wurtzite gallium mononitride, indium-zinc pair (In_Ga–Zn_Ga), charge 0, spin 1/2, about Cs symmetry, nucleus: Ga with 4 N at 1.93 to 1.96 Å, 5.04 Å from the atom with the most spin, mean of 2 alike
functional: hybrid DFT (HSE06)
CQ(⁶⁹Ga): -5.48 MHz
quadrupolar asymmetry parameter ηQ: 0.72
Voronoi atomic spin population ρ: 0.002 electrons
s contribution to the site's PAW-sphere spin magnetisation: -0.001 electrons
atomic p spin population ρp (PAW sphere): 0.002 electrons
d-orbital spin population in the atom's PAW sphere: 0.002 electrons

beta-Ga2O3 in C2/m, Ag on Ga's site, charge -1, spin 1/2, on the Ga site with 6 O at a mean 2.00 Å, about C1 symmetry, nucleus: Ga with 6 O at 1.90 to 2.09 Å, 3.08 Å from the atom with the most spin
functional: hybrid DFT (HSE06)
CQ(⁶⁹Ga): 8.05 MHz
quadrupolar asymmetry parameter ηQ: 0.20
Voronoi atomic spin population ρ: -0.001 electrons
s contribution to the site's PAW-sphere spin magnetisation: -0.001 electrons
atomic p spin population ρp (PAW sphere): -0.001 electrons